antipolar orthorhombic (Pbca) ZrO2 with Sr on 6.25% of the cation sites and Nb on 12.5% of the cation sites, stress-free, one quasi-random Zr26Nb4Sr2O64 cell; HSE06 on r2SCAN+rVV10 geometries (remark: not checked against measurements); highest occupied level relative to that of the polar Pca2_1 phase, aligned at the anions: 0.37 eV; ΔEC relative to the polar Pca21 phase (aligned at the anions): -0.16 eV
3.12 cat.% La + 3.12 cat.% Y co-doped tetragonal HfO2 (P42/nmc) with compensating O vacancies on 1.56% of O sites, stress-free, one quasi-random Hf30LaYO63 cell; HSE06 on r2SCAN+rVV10 geometries (remark: not checked against measurements; the tetragonal cell is distorted, and is tetragonal only on average); highest occupied level relative to that of the polar Pca2_1 phase, aligned at the anions: -0.05 eV; ΔEC relative to the polar Pca21 phase (aligned at the anions): 0.83 eV
centrosymmetric tetragonal P42/nmc HfO2 with S on 1.56% of the anion positions, stress-free, Hf32O63S cell; HSE06 on r2SCAN+rVV10 geometries (remark: not checked against measurements; the tetragonal cell is distorted, and is tetragonal only on average); highest occupied level relative to that of the polar Pca2_1 phase, aligned at the anions: -0.16 eV; ΔEC relative to the polar Pca21 phase (aligned at the anions): 0.05 eV
antipolar Pbca phase of ZrO2 with La and V substituted on 9.38% and 9.38% of the cation sites, respectively, stress-free, one quasi-random Zr26La3V3O64 cell; HSE06 on r2SCAN+rVV10 geometries (remark: not checked against measurements; the polar phase is strongly distorted); highest occupied level relative to that of the polar Pca2_1 phase, aligned at the anions: 0.35 eV; ΔEC relative to the polar Pca21 phase (aligned at the anions): -0.39 eV
monoclinic (P21/c) HfO2 with Gd on 6.25% of the cation sites and F on 3.12% of the anion sites, stress-free, one quasi-random Hf30Gd2O62F2 cell; HSE06 on r2SCAN+rVV10 geometries (remark: not checked against measurements; 4f levels left out); highest occupied level relative to that of the polar Pca2_1 phase, aligned at the anions: 0.00 eV; ΔEC relative to the polar Pca21 phase (aligned at the anions): -0.30 eV
antipolar orthorhombic (Pbca) ZrO2 with N on 3.12% of the anion sites and F on 3.12% of the anion sites, stress-free, Zr32O60N2F2 cell; HSE06 on r2SCAN+rVV10 geometries (remark: not checked against measurements); highest occupied level relative to that of the polar Pca2_1 phase, aligned at the anions: 0.01 eV; ΔEC relative to the polar Pca21 phase (aligned at the anions): -0.18 eV
t-phase ZrO2 (space group P42/nmc) with 12.5 cation% Y and 6.25 cation% W, stress-free, one quasi-random Zr26Y4W2O64 cell; HSE06 on r2SCAN+rVV10 geometries (remark: not checked against measurements; the tetragonal cell is distorted, and is tetragonal only on average); highest occupied level relative to that of the polar Pca2_1 phase, aligned at the anions: -0.14 eV; ΔEC relative to the polar Pca21 phase (aligned at the anions): 0.49 eV
monoclinic (P21/c) ZrO2 with Sc on 6.25% of the cation sites and H on 3.12% of the anion sites, stress-free, one quasi-random Zr30Sc2O62H2 cell; HSE06 on r2SCAN+rVV10 geometries (remark: not checked against measurements); highest occupied level relative to that of the polar Pca2_1 phase, aligned at the anions: -0.09 eV; ΔEC relative to the polar Pca21 phase (aligned at the anions): -0.15 eV